First-principles data

When GaAgOS (P21/c, no. 14) is calculated with r²SCAN, the magnetic moment is 0.00 μB per atom.
We ran r²SCAN on Ba3Si4Se (I4/mcm, no. 140) and found that its magnetic moment is 0.00 μB per atom.